r²SCAN+U+rVV10 run on CsMoCl4 (space group C2/m, monoclinic) finished: largest atomic moment = 2.02 μB, magnetisation = 0.00 T, lead of parallel spins over the best other order = -20 meV per magnetic atom